Simulation summary

[HSE06 (relaxed in HSE06)] a-In-Ga-Zn-O (In:Ga:Zn = 2:3:1) containing an O_i defect, at a site where it rests at charge 0 as a peroxide ion, with O bonded to Ga at 1.93 Å, In at 2.18 Å, In at 2.41 Å, and O bonded to Ga at 2.04 Å, Ga at 2.25 Å (remark: a learned potential made the glass; not checked against measurements, and a related check on crystals missed; one site in one model): transition level below conduction band (0/-1) = 0.96 eV, transition level below conduction band (-1/-2) = 1.52 eV, transition level above valence band (0/-2) = 1.60 eV, transition level above valence band (0/-1) = 1.88 eV, transition level above valence band (-1/-2) = 1.33 eV
[r2SCAN meta-GGA] substitutional nitrogen impurity (N_O) in low-density (4.75 g cm⁻³) amorphous InGaZnO4, O site originally coordinated by Ga (1.80 Å) and two Zn (1.91 and 2.10 Å) (remark: a learned potential made the glass; not checked against measurements, and a related check on crystals missed; a single hole may be bound too weakly; one site in one model): transition level below conduction band (+1/0) = 1.39 eV, transition level below conduction band (0/-1) = 0.28 eV, transition level above valence band (+1/0) = 0.20 eV, transition level above valence band (0/-1) = 1.30 eV
[HSE06 hybrid DFT] substitutional fluorine impurity (F_O) in amorphous In-Ga-Zn-O of composition In:Ga:Zn = 1:3:2, O site, original bond lengths Ga–O 1.79 Å, Zn–O 1.94 and 2.10 Å, In–O 2.41 Å (remark: a learned potential made the glass; not checked against measurements; one site in one model; the ion has left its site, so it's more like an interstitial near a neutral vacancy): transition level below conduction band (+1/-1) = -0.32 eV
[HISS] interstitial O2 in an amorphous In–Ga–Zn oxide with atomic ratio In:Ga:Zn = 5:1:6, site next to a void, relaxing at q = 0 to triplet O2 with one O–In bond of 2.60 Å and no metal bond on the other O (remark: a learned potential made the glass; not checked against measurements, and a related check on crystals missed; one site in one model): transition level below conduction band (0/-2) = 0.90 eV, transition level below conduction band (0/-1) = 1.23 eV, transition level below conduction band (-1/-2) = 0.57 eV
[HISS] self-trapped holes (a peroxide at charge +2) in amorphous In-Zn oxide (In:Zn = 2:1), on atoms within a few Å of an O site at the top of the valence band, originally bonded to Zn at 1.88 Å, Zn at 1.90 Å, In at 2.05 Å (remark: a learned potential made the glass; not checked against measurements, and a related check on crystals missed; a single hole may be bound too weakly; one site in one model; includes a lasting rearrangement of the glass; a lower form of another sort isn't counted): transition level below conduction band (+2/+1) = 0.97 eV, transition level below conduction band (+1/0) = 2.08 eV, transition level above valence band (+2/+1) = 1.80 eV, transition level above valence band (+1/0) = 0.69 eV
[r2SCAN meta-GGA] nitrogen incorporated in place of oxygen in an amorphous In-Zn-O network (In-to-Zn ratio of 1 to 5), at the oxygen position bound to zinc at 1.90, 1.91 and 1.92 Å and to indium at 2.30 Å before defect formation (remark: a learned potential made the glass; not checked against measurements, and a related check on crystals missed; the RPA puts such levels lower in energy; one site in one model; may include the glass's own relaxation): transition level below conduction band (+1/-1) = 0.69 eV
[HSE06 hybrid DFT] interstitial oxygen in amorphous indium gallium oxide (In:Ga = 2:1), at a site where it rests at charge 0 as a peroxide ion, with O bonded to Ga at 1.98 Å, In at 2.30 Å, In at 2.32 Å, and O bonded to Ga at 2.13 Å, In at 2.13 Å (remark: a learned potential made the glass; not checked against measurements, and a related check on crystals missed; a single hole may be bound too weakly; one site in one model): transition level below conduction band (0/-1) = 0.39 eV, transition level below conduction band (-1/-2) = 1.37 eV, transition level above valence band (0/-1) = 1.99 eV, transition level above valence band (-1/-2) = 1.01 eV
[HISS] interstitial O2 in an amorphous In–Ga–Zn oxide with atomic ratio In:Ga:Zn = 4:2:3, at a site beside a void where it rests at charge 0 as a triplet O2 molecule, with O bonded to In at 2.51 Å, In at 2.64 Å, and O bonded to no metal (remark: a learned potential made the glass; not checked against measurements, and a related check on crystals missed; one site in one model): transition level below conduction band (0/-2) = 0.91 eV, transition level below conduction band (0/-1) = 1.26 eV, transition level below conduction band (-1/-2) = 0.56 eV
[DD-PBE0] a-In-Ga-Zn-O (In:Ga:Zn = 3:1:2) containing an O_i defect, at a site where it rests at charge 0 as a peroxide ion, with O bonded to Ga at 1.95 Å, Zn at 2.38 Å, and O bonded to Zn at 1.98 Å, In at 2.40 Å, In at 2.50 Å (remark: a learned potential made the glass; not checked against measurements, and a related check on crystals missed; one site in one model; includes a lasting rearrangement of the glass): transition level below conduction band (0/-2) = 0.98 eV, transition level above valence band (0/-2) = 2.12 eV
[HISS] interstitial H in amorphous In2O3, 180-atom sample no. 7 (remark: a learned potential made the glass; not checked against measurements; corrected for the glass's own relaxation): transition level below conduction band (+1/-1, between each charge's most stable site, counting only the hydride at -1) = -0.96 eV, transition level below conduction band (+1/-1, between each charge's most stable site) = -0.65 eV
[HSE06 hybrid DFT] F adatom on free-standing monolayer h-BN (remark: depends on the cell's size; the conduction band edge is a weakly bound state; such values missed their lab check): transition level below conduction band (+1/0) = 6.21 eV
[HISS] N occupying the oxygen site in a-Ga2O3, 3-fold O site, pre-defect bonds to Ga of 1.79/1.86/1.98 Å (remark: a learned potential made the glass; not checked against measurements, and a related check on crystals missed; a single hole may be bound too weakly; one site in one model): transition level below conduction band (+1/0) = 3.07 eV, transition level below conduction band (0/-1) = 1.65 eV, transition level above valence band (+1/0) = 1.41 eV, transition level above valence band (0/-1) = 2.83 eV
[DD-PBE0] substitutional nitrogen impurity (N_O) in amorphous In-Ga-Zn-O of composition In:Ga:Zn = 3:2:1, oxygen site, original nearest neighbors: Ga 2.00 Å, In 2.15 Å, In 2.17 Å, In 2.23 Å (remark: a learned potential made the glass; not checked against measurements, and a related check on crystals missed; a single hole may be bound too weakly; one site in one model): transition level below conduction band (+1/0) = 1.10 eV, transition level below conduction band (0/-1) = 1.19 eV, transition level above valence band (+1/0) = 1.94 eV, transition level above valence band (0/-1) = 1.85 eV
[HISS] fluorine incorporated in place of oxygen in an amorphous In-Ga-O network (In-to-Ga ratio of 1 to 2), site: O, original bonds: O–Ga 1.81 Å, O–Ga 1.86 Å, O–In 2.06 Å (remark: a learned potential made the glass; not checked against measurements; one site in one model; the ion has left its site, so it's more like an interstitial near a neutral vacancy): transition level below conduction band (+1/-1) = -0.05 eV
[HSE06 (relaxed in HSE06)] substitutional chlorine impurity (Cl_O) in amorphous In-Ga-Zn-O of composition In:Ga:Zn = 1:1:2, oxygen site, original nearest neighbors: Ga 1.88 Å, Zn 2.02 Å, Zn 2.07 Å, Zn 2.08 Å (remark: a learned potential made the glass; not checked against measurements; one site in one model; may include the glass's own relaxation): transition level below conduction band (+1/-1) = -1.09 eV
[r2SCAN meta-GGA] a-In-Ga-Zn-O (In:Ga:Zn = 1:4:1) containing an H_i defect, S8 (174-atom structural model) (remark: a learned potential made the glass; not checked against measurements; the RPA puts such levels lower in energy): transition level below conduction band (+1/-1, between each charge's most stable site, counting only the hydride at -1) = -0.71 eV, transition level below conduction band (+1/-1, between each charge's most stable site) = -0.53 eV
[DD-PBE0] interstitial oxygen in amorphous indium gallium oxide (In:Ga = 1:1), site forming a peroxide in charge state 0, one O bonded to Ga (1.90 Å) and In (2.43 Å), the other to two In (2.12 and 2.14 Å) (remark: a learned potential made the glass; not checked against measurements, and a related check on crystals missed; one site in one model): transition level below conduction band (0/-2) = 1.12 eV, transition level above valence band (0/-2) = 2.37 eV
[DD-PBE0] Cl on O's site in amorphous Ga-Zn oxide (Ga:Zn = 1:1), at an O site originally bonded to Ga at 1.83 Å, Ga at 1.84 Å, Zn at 1.98 Å (remark: a learned potential made the glass; not checked against measurements; one site in one model; the ion has left its site, so it's more like an interstitial near a neutral vacancy): transition level below conduction band (+1/-1) = 0.59 eV
[HSE06 hybrid DFT] O2 interstitial in amorphous In-Ga oxide with a cation ratio of In:Ga = 1:5, at a void-edge site hosting molecular O2 (S = 1) at q = 0, neither O coordinated to a metal (remark: a learned potential made the glass; not checked against measurements, and a related check on crystals missed; one site in one model): transition level below conduction band (0/-2) = 0.73 eV, transition level below conduction band (0/-1) = 0.87 eV, transition level below conduction band (-1/-2) = 0.58 eV
[HSE06 hybrid DFT] V_O defect in amorphous In-Ga-Zn oxide, In/Ga/Zn = 1/2/1, mean across samples (remark: a learned potential made the glass; not checked against measurements; the RPA puts such levels lower in energy): transition level below conduction band (+2/0, between each charge's most stable site) = -0.07 eV
[r2SCAN meta-GGA] substitutional nitrogen impurity (N_O) in amorphous In-Ga-Zn-O of composition In:Ga:Zn = 2:1:1, site: O, original bonds: O–Ga 1.83 Å, O–Ga 1.88 Å, O–In 2.12 Å (remark: a learned potential made the glass; not checked against measurements, and a related check on crystals missed; the RPA puts such levels lower in energy; one site in one model): transition level below conduction band (+1/-1) = 0.50 eV
[r2SCAN meta-GGA] interstitial oxygen in amorphous indium gallium oxide (In:Ga = 3:1), site geometry at q = 0: peroxide, O(1)–Ga 2.04 Å, O(1)–In 2.14 Å, O(2)–In 2.16, 2.32, 2.40 Å (remark: a learned potential made the glass; not checked against measurements, and a related check on crystals missed; a single hole may be bound too weakly; one site in one model): transition level below conduction band (0/-1) = 0.02 eV, transition level below conduction band (-1/-2) = 0.74 eV, transition level above valence band (0/-1) = 1.30 eV, transition level above valence band (-1/-2) = 0.58 eV
[HSE06 hybrid DFT] a-In-Ga-Zn-O (In:Ga:Zn = 2:1:3) containing an O_i defect, at a site where it rests at charge 0 as a peroxide ion, with O bonded to Zn at 1.99 Å, Zn at 2.01 Å, Zn at 2.41 Å, and O bonded to Zn at 2.05 Å, Zn at 2.18 Å, In at 2.27 Å (remark: a learned potential made the glass; not checked against measurements, and a related check on crystals missed; the RPA puts such levels lower in energy; one site in one model; includes a lasting rearrangement of the glass): transition level below conduction band (0/-2) = 0.53 eV
[HSE06 hybrid DFT] a-In-Ga-Zn-O (In:Ga:Zn = 5:1:3) containing an O_i defect, site hosting a peroxo group at net defect charge 0, with Ga–O (1.87 Å) and In–O (2.20 Å) bonds to one atom and two Zn–O bonds (1.98, 2.07 Å) to the other (remark: a learned potential made the glass; not checked against measurements, and a related check on crystals missed; the RPA puts such levels lower in energy; one site in one model): transition level below conduction band (0/-2) = 0.51 eV